* Ge-doped BAs (F-43m, 5.7×10²⁰ cm⁻³, 1.56% of As sites substituted), periodic array of neutral dopants, at the undoped r2SCAN lattice, no spin-orbit coupling: LAK on r2SCAN geometries (remark: not checked against measurements) hole–dopant scattering potential (rms matrix element × cell volume) for states 0.57 Å⁻¹ apart and 0.35 eV from the band edge 34 eV Å³
* γ-InSe:Cd (R3m) with 3.12% of In replaced by Cd (5.3 × 10^20 cm^-3), bulk layered crystal, periodic array of neutral dopants, site beside 3 Se and 1 In (in its layer's lower half, along z), at the undoped r2SCAN+rVV10 lattice, site symmetry 3m, no spin-orbit coupling: LAK on r2SCAN+rVV10 geometries (remark: not checked against measurements; another form is close in energy, and other methods may prefer it) hole–dopant scattering potential (rms matrix element × cell volume) for states 0.52 Å⁻¹ apart and 0.36 eV from the band edge 130 eV Å³
* Ge (Fd-3m) with Zn on 3.12% of the Ge sites (1.4×10²¹ cm⁻³), periodic array of neutral dopants, at the undoped r2SCAN lattice, no spin-orbit coupling, conduction band edge taken at L: DFT-r2SCAN (remark: not checked against measurements) hole–dopant scattering potential (rms matrix element × cell volume) for states 0.78 Å⁻¹ apart and 0.40 eV from the band edge 150 eV Å³
* Be-doped BP (F-43m, 6.7×10²⁰ cm⁻³, 1.56% of B sites substituted), periodic array of neutral dopants, at the undoped r2SCAN lattice, no spin-orbit coupling: LAK on r2SCAN geometries (remark: not checked against measurements) hole–dopant scattering potential (rms matrix element × cell volume) for states 0.60 Å⁻¹ apart and 0.33 eV from the band edge 30 eV Å³